Q: What does r2SCAN+D3(BJ) give for Ta2Se (space group P4/nmm) (under uniaxial strain of -2.4% in the [110] direction, other dimensions fixed)?
A: The electronic DOS in a window of about ±0.2 eV centered on the Fermi energy is 0.599 states/eV per atom, the energy difference ΔE with respect to the unstrained lattice is 10.73 meV/atom and the longitudinal stress in uniaxial tension (+) or compression (−) is -7.749 GPa.

Task: estimate the hybrid DFT (HSE06) result for KRbO (space group P4/nmm).
Answer: calculated smallest direct gap 2.643 eV